## wurtzite gallium mononitride, Hᵢ, charge 0, spin 1/2, about C3v symmetry, nucleus: Ga with 4 N at 1.95 to 1.98 Å and 1 H at 2.05 Å, 2.05 Å from the atom with the most spin, mean of 3 alike
HSE06 results
remark: this charge is never the stable one
nuclear quadrupole coupling constant (NQCC) of gallium-69: 5.50 MHz
EFG asymmetry parameter η: 0.49
local spin population from Voronoi analysis: -0.001 electrons
N_s↑ − N_s↓ in the atom's PAW sphere: -0.005 electrons
p-projected spin magnetization within the atom's PAW sphere: -0.007 electrons
d-projected spin magnetization within the atom's PAW sphere: 0.012 electrons